Simulation summary

| Formula | Space group | System | Method | Remark | Result | measured |
|---|---|---|---|---|---|---|
| tetragonal Nb2Co (101) surface | I4/mcm, no. 140 | thickness t = 9.6 Å | HISS+SOC | doubtful: it includes the strain energy of another functional's geometry | specific surface energy 2.91 J/m^2 | - |
| A-site-ordered perovskite LaRu4Cu3O12 | - | P substituting for O, 1 of 24 replaced | HSE06 | doubtful: this method may have relaxed the cell to another structure than the given one | D(E) averaged from about 0.4 eV below to about 0.4 eV above E_F 0.280 states/eV per atom | - |
| Co3PtNi2 | P3m1 | (11-20) surface, 3.8 Å film | PBEsol | - | magnetization M 1.25 μB/atom | - |
| tetragonal ordered PbSe0.5Te0.5 | I41/amd, no. 141 | - | LDA | doubtful: it includes the strain energy of another functional's geometry | ΔH_f -0.40 eV atom⁻¹ | - |
| Fr2SnI4 | I4/mmm | (001) surface, 9.6 Å film | HSE12s | - | calculated minimum direct band gap 1.321 eV | - |
| monoclinic Pd6CuGa5 (001) surface | P2/m, no. 10 | thickness t = 12.3 Å | HSE06 | - | calculated bandgap 0.00 eV | - |
| tetragonal SrMg2Ir2 | I4/mmm, no. 139 | - | PET-OMAD-S (machine-learned potential) | - | atomic volume 20.9 A^3/atom | - |
| orthorhombic MoSi2 (001) surface | Pnma, no. 62 | thickness t = 4.2 Å | BLYP | - | vacuum work function 3.52 eV | MoSi2 (I4/mmm): work function = 4.5 eV |
| monoclinic Cd2Hg2S3Se | Pm, no. 6 | - | optB86b-vdW | doubtful: it includes the strain energy of another functional's geometry | ΔH_f -0.41 eV atom⁻¹ | - |
| rhombohedral Mg4RhAu2Ag (11-20) surface | R-3m, no. 166 | thickness t = 11.3 Å | optPBE-vdW | - | D(E) averaged from about 0.2 eV below to about 0.2 eV above E_F 0.372 states/eV per atom | - |
| Gd2ZrO5 | Cmcm | (001) surface, 16.3 Å film | HSEsol | - | conduction band minimum below the vacuum level 0.90 eV | - |
| monoclinic HfSeTe | Cm, no. 8 | - | rVV10 | - | ΔH_f -1.01 eV atom⁻¹ | - |
| monoclinic Pb2Ti4O9ClF | Cm, no. 8 | - | LDA | - | direction-averaged hole mass m_h (harmonic mean) 3.314 m_e | - |
| trigonal Na3Bi | P-3c1, no. 165 | - | r2SCAN | - | ΔH_f -0.51 eV atom⁻¹ | Na3Bi (hexagonal, P63/mmc): formation enthalpy = -45.5 kcal/mol (298 K) |
| A15 Ta3Sn | - | Sb substituting for Sn, 1 of 16 replaced | SevenNet-l3i5 (machine-learned potential) | - | ΔE_sub -0.37 eV | - |
| CaF2-type NiSi2 (311) surface | - | thickness t = 9.8 Å | HSE06 | doubtful: it includes the strain energy of another functional's geometry | specific surface energy 1.39 J/m^2 | - |
| NaCl-type CaSe | - | - | vdW-DF3-opt2 | - | atomic volume 25.4 A^3/atom | - |
| hexagonal La2PtAs2 (10-10) surface | P63/mmc, no. 194 | thickness t = 3.8 Å | r2SCAN+D3(BJ)-ATM+SOC | - | ionization potential (IP) 2.84 eV | - |
| Cd2HgZn3S6 | Pm | neutral Hg-on-Cd antisite (site 2 of 2), 24-atom cell | BEEF-vdW | - | calculated largest E_g near the Fermi energy 0.948 eV; calculated HOMO-LUMO energy gap ΔE_HL 0.948 eV | - |
| hexagonal Zr6ZnSb2 | P-62m, no. 189 | - | MACE-MPA-0 (machine-learned potential) | - | lowest ω_opt(Γ) (< 0 if imaginary) 74.14 cm-1 | - |
| hexagonal NbCuSe2 (11-20) surface | P63mc, no. 186 | thickness t = 8.8 Å | PBEsol | - | specific surface energy 1.09 J/m^2 | - |
| SrRh2Sn2 | I4/mmm | - | PBEsol | - | D(E) averaged from about 0.2 eV below to about 0.2 eV above E_F 0.407 states/eV per atom; Hill-averaged shear modulus G_H 38.78 GPa; Young's modulus E in the Hill approximation 101.3 GPa; stiffness matrix element C11 131.7 GPa; stiffness matrix element C12 69.63 GPa; stiffness matrix element C13 62.78 GPa | - |
| trigonal SrAuSi | P3m1, no. 156 | neutral missing Si atom, relative to the pure elements, supercell of 54 atoms | optB88-vdW | doubtful: it includes the strain energy of another functional's geometry | defect formation enthalpy ΔH_f 1.04 eV | - |
| Zn5SSe3Te | Cm | - | r2SCAN | - | calculated largest E_g near the Fermi energy 0.868 eV; calculated HOMO-LUMO energy gap ΔE_HL 0.868 eV | - |